According to HSE06 on r2SCAN geometries, an O atom (bonded to 2 In and 1 Ga; 2.73 Å from the defect) at an O vacancy holding two H (charge 0; as two H on metals; the missing O was bonded to 2 In and 1 Ga; nearest metals Ga at 1.7 Å, In at 2.0 Å, In at 2.4 Å, Ga at 3.3 Å and Zn at 3.8 Å) in amorphous InGaZnO4 of low density (4.75 g/cm³) (remark: such values missed their lab check; a learned potential made the glass) has an oxygen-17 quadrupolar coupling C_Q of 5.79 MHz.